Simulation summary

Crystal, Symmetry, Functional, Result
CsTlHgBr4, P21/m, r2SCAN+rVV10, electron effective mass along [010] 0.58 mₑ; c-axis electron effective mass 1.0 mₑ; conduction-band effective mass along the bc-plane normal 3.5 mₑ
V4O5F7, P1, r2SCAN+U, conduction-band effective mass along the [110] axis 0.81 mₑ